We ran r²SCAN on rhombohedral LaFeO3 in R-3c (uniaxial strain ∥ [0001]: -3%, transverse dimensions constant) and found that its mean NN distance is 2.074 Å, its distance from iron to the closest atom in its first coordination shell is 1.990 Å and its d_max from Fe to its first coordination shell is 1.990 Å. We ran r²SCAN on YPtAuAg in I-4m2 (uniaxial strain ∥ [001]: +1%, transverse dimensions constant) and found that its mean NN distance is 2.986 Å, its distance from silver to the closest atom in its first coordination shell is 2.986 Å and its d_max from Ag to its first coordination shell is 2.996 Å. When Ba2Ag in I4/mcm (in the Ca2Ag lattice) is calculated with r²SCAN, the mean NN distance is 3.203 Å and the average distance from the Ba site to its 4 nearest neighbors is 3.203 Å. When LiAg3I4 in I-42m (ε_biax = +3% in the (001) plane, all other strains zero) is calculated with r²SCAN, the mean NN distance is 2.873 Å, the distance from iodine to the closest atom in its first coordination shell is 2.859 Å and the d_max from I to its first coordination shell is 2.895 Å.